First-principles data

According to rSCAN, cubic WSnO4 in P213 has a calculated largest energy gap near the Fermi level of 3.809 eV and a calculated electronic gap between occupied and empty levels of 3.809 eV. In experiments on it, the optical gap is 2.91 eV (β, powder, microcubes).